Simulation summary

Within PBEsol+D3, SiC3 [P-4m2, tetragonal] is found to have an enthalpy of formation of 0.42 eV/atom.